Simulation summary

B2 RuAl (Pm$\bar{3}$m, no. 221), (001) in-plane biaxial strain of +0.8% | optB88-vdW | DOS near E$_{F}$ (about ±0.2 eV): 0.827 states/eV per atom | average v$_{F}$: 5.337 10⁵ m/s | Drude ħω_p (rms average over x, y and z): 7.675 eV | intraband plasma frequency ω$_{p}$ (E ∥ ab): 7.652 eV | bare c-axis plasma frequency ω$_{p}$,c: 7.721 eV | mean ρ$_{0}$ × λ over crystal directions: 5.640 10⁻¹⁶ Ω m²
trigonal Hf$_{2}$TiN$_{3}$ (P$\bar{3}$m1, no. 164), fixed Hf$_{2}$ZrN$_{3}$ cell | DFT-PBEsol | DOS near E$_{F}$ (about ±0.2 eV): 0.375 states/eV per atom